[r2SCAN+rVV10] La3P2S (space group Immm): mass density = 5.27 g/cm^3, decomposition energy ΔEd (compound minus competing phases) = -7 meV atom⁻¹, cohesion energy = 5.90 eV per atom, N(EF) = 0.28 per eV per atom